{"formula": "HfZrN2", "sg": "P-1", "case": "Cl on the N site (Cl(N)) (next to 4 Hf and 2 Zr), site fraction 1/16", "xc": "DFT (PBE)", "density of states within about 0.4 eV of the Fermi level [states/eV per atom]": 0.335}
{"formula": "Hf2CSn MAX phase", "case": "neutral Sn vacancy (V(Sn)), 32-atom host supercell", "xc": "DFT (PBE)", "density of states within about 0.4 eV of the Fermi level [states/eV per atom]": 0.385}